MnMgB2O5 (P-1) by HSE06 => calculated smallest direct band-gap energy Eg,dir 5.08 eV, density ρ 3.34 g/cm^3, energy above the convex hull of competing phases 2 meV per atom
TiPd5Si (P4/mmm), (112) surface by r2SCAN => electron work function 4.98 eV
GaInAg2Te4 (I-4) by the study of doping limits (r2SCAN+rVV10, against HSE06's band edges) => n-type Fermi-level limit below EC 0.39 eV, E_pin(p-type) − E_VBM -0.14 eV, minimum of the electron and hole doping limits -0.14 eV
Pb2CaBr6 (R-3m) by r2SCAN+rVV10 => density ρ 5.05 g/cm^3, energy above the convex hull of competing phases 31 meV per atom, cohesive energy (E_coh) 3.36 eV/atom